According to r2SCAN+rVV10 with dielectric-dependent hybrid r2SCAN band edges, I-42d AgGaSe2(103) on I-42d AgInSe2(103) (remark: not checked against measurements) has a valence offset (film less substrate) of -0.03 eV and a conduction offset (film less substrate) of 0.53 eV. At the r2SCAN+rVV10 level, cubic PdAs2(111) on an orthorhombic Sr2Ge(001) substrate (remark: this method failed a lab check: work of separation) shows a work of separation of 1.91 J/m². According to r2SCAN+rVV10, cubic VN(100) on a cubic LaH2(111) substrate has a work of separation of 1.76 J/m², a shortest distance across of 1.90 Å and a contact potential of 1.18 eV. According to DFT-r2SCAN, an amorphous In0.6Si0.4O1.46N0.16/4H-SiC stack (remark: a learned potential made the glass) has an insulator density of 4.945 g/cm³. At the DFT-r2SCAN level, RuZn on amorphous Al2O3 (remark: a learned potential made the glass; this method failed a lab check: effective work function on HfO₂) shows an effective work function of 3.856 eV. According to r2SCAN with HSE06 band edges, amorphous Al2O3 with a crystalline Zr3ScC4 metal gate (remark: a learned potential made the glass; doubtful) has a hole barrier of 4.773 eV. At the r2SCAN+rVV10 level, a Ti3C2Cl2 contact to 1L TiS3 shows a unrelaxed work of separation of 0.284 J/m², a spacing of 3.331 Å, a work function of the contact of 4.534 eV and a change of vacuum level on adding the sheet of 0.522 eV. At the DFT-r2SCAN level, (100)-oriented NiSi contact on (111)-oriented silicon, with gallium substituted for silicon at the interface (1.3·10¹⁴ at./cm²) (remark: an idealized interface; this method failed its lab check) shows a shift of the electron barrier (doped less clean) of 0.08 eV. At the r2SCAN+rVV10 with HSE06 band edges level, P-6m2 TaN(10-11) on P-3m1 Ge2Sb2Te5(0001) (remark: this method failed a lab check: a barrier's change between two metals on one substrate) shows an electron barrier of -0.14 eV and a hole barrier of 0.47 eV. Measurements on the interface of InP with GaAs find a conduction band offset of 0.43 eV (in size). According to r2SCAN+rVV10 with HSE06 band edges, cubic GaAs(110)/cubic InP(110) (remark: this method missed its lab check) has a conduction offset (film less substrate) of 0.33 eV. According to r2SCAN+rVV10 with HSE06 band edges, orthorhombic KAuO2(011)/cubic InSb(110) has a valence offset (film less substrate) of -2.45 eV and a conduction offset (film less substrate) of 0.36 eV. According to r2SCAN with HSE06 band edges, TaB on an InAlP2(001) substrate (remark: this method failed its lab check) has an electron barrier of 1.24 eV and a hole barrier of 1.00 eV. At the r2SCAN+rVV10 with HSE06 band edges level, monoclinic Lu2SiO5(11-1)/SnSe(111) [Cmcm] shows a valence offset (film less substrate) of -3.51 eV and a conduction offset (film less substrate) of 2.51 eV. According to r2SCAN+rVV10 with HSE06 band edges, tetragonal SnO2(100)/tetragonal NbBO4(110) has a valence offset (film less substrate) of 0.06 eV and a conduction offset (film less substrate) of -1.39 eV. According to DFT-r2SCAN, H interstitial at the abrupt Si(111)/SiO2 interface (1.95·10¹⁴ at./cm²) (remark: another sort of site lies lower; an idealized interface; this method failed its lab check) has a segregation energy (from the interior of Si) of -0.40 eV and a potential step from the dopant (rise of SiO2's bands against Si's) of -0.02 eV. At the r2SCAN+rVV10 level, cubic Fe3Si(111) on a hexagonal YSi2(11-20) substrate shows a work of separation of 3.75 J/m², a shortest distance across of 2.31 Å and a contact potential of 0.05 eV. At the r2SCAN+rVV10 with HSE06 band edges level, tetragonal CaCrO4(100)/cubic Rb2SnCl6(111) shows a valence offset (film less substrate) of -0.08 eV and a conduction offset (film less substrate) of -0.29 eV. According to r2SCAN+rVV10 with HSE06 band edges, the monoclinic NbAs2(001)/orthorhombic K2S3(110) contact (remark: this method failed a lab check: a barrier's change between two metals on one substrate) has an electron barrier of 1.70 eV and a hole barrier of 0.67 eV. According to r2SCAN+rVV10, hexagonal ZrB2(11-20) on a tetragonal HfO2(001) substrate (remark: this method failed a lab check: work of separation) has a work of separation of 2.25 J/m². At the r2SCAN+rVV10 level, Cu(001) on HfO2(111) (baddeleyite structure) (remark: this method failed a lab check: a work of adhesion's change between two substrates) shows a work of separation of 1.05 J/m², a work of adhesion (at most twice the metal's surface energy) of 1.05 J/m² and a contact angle of 119 degrees. At the HSE06 + SOC level, GaAs/Zn0.75Cd0.25Se on GaAs(110) shows a hole barrier from the first layer into the second of 0.822 eV, a computed first layer's gap of 1.304 eV and a computed second layer's gap of 1.978 eV. According to r2SCAN+rVV10 with HSE06 band edges, R-3m SnSb2Te4(0001) on Pnma GeS(100) has a valence offset (film less substrate) of 0.38 eV and a conduction offset (film less substrate) of -1.09 eV. According to r2SCAN+rVV10 with HSE06 band edges, the tetragonal Pd4Se(100)/rhombohedral RbLuSe2(10-14) contact (remark: this method failed a lab check: a barrier's change between two metals on one substrate) has an electron barrier of 1.41 eV and a hole barrier of 1.25 eV. At the r2SCAN with HSE06 band edges level, NiSi2 on Si(110), with segregated Li (remark: this method failed its lab check) shows an electron barrier of 0.43 eV and a hole barrier of 0.69 eV.